* orthorhombic ordered Cd0.5Zn0.5O (Pmc21, no. 26): DFT (r2SCAN) lowest optical phonon at the zone centre (negative if imaginary) 54.36 cm⁻¹, mean lattice thermal conductivity at 300 K 11.35 W/(m K), mean lattice thermal conductivity at 300 K with a single isotope of each element 11.88 W/(m K)
* tetragonal Li3InAl2Te6 (I-4, no. 82): PET-MAD-S 1.6 (machine-learned potential) lowest optical phonon at the zone centre (negative if imaginary) 33.69 cm⁻¹
* orthorhombic Si2CSn (Fmm2, no. 42), under biaxial strain of +1.5% in the (010) plane: PET-OMAD-S (machine-learned potential) lowest optical phonon at the zone centre (negative if imaginary) 143.8 cm⁻¹
* rhombohedral Ra2LaBiO6 (R-3, no. 148): DFT (PBEsol) lowest optical phonon at the zone centre (negative if imaginary) 20.42 cm⁻¹, mean electronic relative permittivity 5.037, long-wavelength refractive index (mean over directions) 2.244, birefringence (extraordinary less ordinary index) -0.021